Computed values

We ran DFT-r2SCAN on intermetallic HfPdCu (space group I4mm, tetragonal) and found that its shear elastic modulus is 63 GPa and its modulus of elasticity in tension is 169 GPa. When PrRh6Ge4 (praseodymium rhodium germanide) (space group P-6m2, hexagonal) is calculated with DFT-r2SCAN, the shear elastic modulus is 84 GPa and the modulus of elasticity in tension is 220 GPa.